DFT results

KCd2Hg2P3 in R-3m | PET-MAD-S 1.6 (machine-learned potential) | bulk elastic modulus: 44 GPa
trigonal GaInSSe in No. 156 | rev-vdW-DF2 | bulk elastic modulus: 28 GPa
BeCd5Se6 in P3m1 | SevenNet-l3i5 (machine-learned potential) | bulk elastic modulus: 47 GPa
triclinic GaAlZn2Ag2Se6 in No. 1 | r2SCAN | bulk elastic modulus: 60 GPa
TiTaCu5Pt in Pmm2 | PBEsol | bulk elastic modulus: 177 GPa
hexagonal Ga3PtCd3Ge2 in No. 189 | PET-MAD-S 1.6 (machine-learned potential) | bulk elastic modulus: 74 GPa
cubic NiMg2 in No. 225 | CHGNet 0.3.0 (machine-learned potential) | bulk elastic modulus: 49 GPa
monoclinic ScNa2SbS4 in No. 10 | PBEsol | bulk elastic modulus: 51 GPa
cubic ZrHf3N4 in No. 221 | PET-MAD-S 1.6 (machine-learned potential) | bulk elastic modulus: 225 GPa
tetragonal NiPd2MnFe4 in No. 123 | MACE-MPA-0 (machine-learned potential) | bulk elastic modulus: 140 GPa
Pd3Se4 in Fd-3m | PBEsol | bulk elastic modulus: 103 GPa
orthorhombic CrV in No. 74 | HSE03 | bulk elastic modulus: 245 GPa
TaMoAuAl5 in Pmm2 | PBEsol | bulk elastic modulus: 152 GPa
tetragonal V2CrCN2 in No. 139 | PET-OMat-S (machine-learned potential) (remark: not the ground state) | bulk elastic modulus: 265 GPa
tetragonal CuRhLa2B2N2 in No. 115 | r2SCAN | bulk elastic modulus: 157 GPa
monoclinic SnZnY2N4 in No. 6 | PBEsol | bulk elastic modulus: 101 GPa